First-principles data

H in an interstitial position in tantalum disilicide (P6222, hexagonal) (under 1 bar of H2, if no compound forms) was studied in PBEsol on rescaled r²SCAN geometries (remark: not checked against measurements), where its log10 of the equilibrium concentration of dissolved H in atoms per host atom at 100 °C equals -14.6, its log10 of the equilibrium concentration of dissolved H in atoms per host atom at 400 °C equals -9.7 and its log10 of the equilibrium concentration of dissolved H in atoms per host atom at 800 °C equals -7.5.